When Li2CsCl3 in Immm is calculated with PET-MAD-S 1.6 (machine-learned potential), the ΔE_f is -2.15 eV/atom.
We ran r²SCAN on Cu6SeS3 in R3 and found that its ΔE_f is -0.21 eV/atom.
We ran PET-OMat-S (machine-learned potential) on CoPdSi2 in Pmc21 and found that its ΔE_f is -0.53 eV/atom.
When Sr2Li2AsPO8 in Amm2 is calculated with AM05 (remark: doubtful: it includes the strain energy of another functional's geometry), the ΔE_f is -2.30 eV/atom.
We ran HSE on Ge6SSe3Te2 in Pmm2 (remark: doubtful: it includes the strain energy of another functional's geometry) and found that its ΔE_f is -0.10 eV/atom.
When Li2TiCrS4 in P2/m is calculated with MACE-MPA-0 (machine-learned potential), the ΔE_f is -1.18 eV/atom.
When SrNi2P2 in I4/mmm is calculated with r²SCAN, the ΔE_f is -0.87 eV/atom.
We ran rev-vdW-DF2 on CuPbAsO4 in P-1 (remark: doubtful: it includes the strain energy of another functional's geometry) and found that its ΔE_f is -1.22 eV/atom.
We ran GGA-PBEsol on BaMg2Au in Cmcm and found that its ΔE_f is -0.46 eV/atom.
We ran r²SCAN on LiGaS2 in P-4m2 and found that its ΔE_f is -1.19 eV/atom.
We ran rev-vdW-DF2 on TaNb5N6 in P-62m and found that its ΔE_f is -1.40 eV/atom.
When K3LuNb2O8 in P-3m1 is calculated with MACE-MPA-0 (machine-learned potential), the ΔE_f is -2.75 eV/atom.
When Al3GaTiO8 in Cm is calculated with SevenNet-0 (machine-learned potential), the ΔE_f is -2.82 eV/atom.
When NaYIn2Cl6 in R3 is calculated with LDA, the ΔE_f is -1.76 eV/atom.
We ran GGA-PBEsol on In2Ga4AsP3Sb2 in C2 and found that its ΔE_f is -0.19 eV/atom.
We ran MACE-MPA-0+D3(BJ) (machine-learned potential) on CaSc2ZrO6 in R3 and found that its ΔE_f is -3.61 eV/atom.
We ran LDA on Sn3CdO4 in Amm2 (remark: doubtful: it includes the strain energy of another functional's geometry) and found that its ΔE_f is -1.39 eV/atom.
We ran PET-OMat-S (machine-learned potential) on HgSc2Se2Te2 in C2 and found that its ΔE_f is -0.89 eV/atom.
We ran GGA-PBEsol on CsLiTe in P4/nmm and found that its ΔE_f is -1.08 eV/atom.
When Hf4AlC2Se in P-6m2 is calculated with r²SCAN, the ΔE_f is -1.05 eV/atom.
We ran PET-OMat-S (machine-learned potential) on Ta2WVC4 in Amm2 and found that its ΔE_f is -0.21 eV/atom.
When BeZn2SeTe2 in P63mc is calculated with r²SCAN+D3(BJ)-ATM, the ΔE_f is -0.59 eV/atom.
When Zn3SeTe2 in I-4m2 is calculated with PET-MAD-S 1.6+D3(BJ) (machine-learned potential), the ΔE_f is -0.65 eV/atom.
When Sc2Ti2O7 in C2/m is calculated with LDA (remark: doubtful: it includes the strain energy of another functional's geometry), the ΔE_f is -3.61 eV/atom.